First-principles data

ZnCo$_2$Ta$_2$Ti$_5$ [P4/mbm] by DFT (r2SCAN) → volume 15.6 Å^3/atom
Rb6OSI2 [Fm-3m] by r2SCAN+rVV10 → theoretical min. direct gap (incl. SOC) 1.22 eV
MgAg$_2$SrF$_6$ [P2$_1$/c] by r2SCAN shifted to the HSE06 gap → direct absorption onset at α = 1 μm⁻¹ 4.99 eV, theoretical offset of the absorption onset above the band gap 0.82 eV, direct absorption onset at α = 10 μm⁻¹ 6.99 eV, direct optical absorption coefficient α at λ = 589 nm 0.00 per μm, ideal solar conversion efficiency of a 0.5 micron thick PV cell without phonon-assisted absorption 0.0 %
Rb4PbO3 [Pbca] by r2SCAN shifted to the HSE06 gap → direct absorption onset at α = 1 μm⁻¹ 3.31 eV, theoretical offset of the absorption onset above the band gap 0.14 eV, direct absorption onset at α = 10 μm⁻¹ 3.47 eV, direct optical absorption coefficient α at λ = 589 nm 0.00 per μm, ideal solar conversion efficiency of a 0.5 micron thick PV cell without phonon-assisted absorption 2.2 %